First-principles data

[PET-OMAD-S (machine-learned potential)] YSc3Ga3N7 (space group R3m) (remark: without LO-TO splitting): highest Γ-point phonon frequency = 652 1/cm
[PBEsol] Cd3Pd (space group Pm-3m) (remark: without LO-TO splitting): highest Γ-point phonon frequency = 159 1/cm
[rVV10] MgGeO2 (space group P4/nmm) (remark: without LO-TO splitting): highest Γ-point phonon frequency = 704 1/cm
[MACE-MPA-0 (machine-learned potential)] CdI2-type PdTe2, under uniaxial strain of +2% in the [1-100] direction, other dimensions fixed (remark: without LO-TO splitting): highest Γ-point phonon frequency = 152 1/cm
[PBEsol] cubic MoBaO3, +1% biaxial strain parallel to (110) (remark: without LO-TO splitting): highest Γ-point phonon frequency = 557 1/cm
[PBEsol] OsGe (space group P213), -0.8% biaxial strain in the (111) plane (remark: without LO-TO splitting): highest Γ-point phonon frequency = 315 1/cm
[r²SCAN] trigonal Se (remark: doubtful: it relaxed to a cell whose proportions differ from the given one's by over 8%; without LO-TO splitting): highest Γ-point phonon frequency = 243 1/cm [measured: highest zone-centre phonon 237 cm⁻¹ (trigonal, A1 mode, Raman scattering)]
[PET-OMAD-S (machine-learned potential)] Mg3SeTe2 (space group P3m1) (remark: without LO-TO splitting): highest Γ-point phonon frequency = 294 1/cm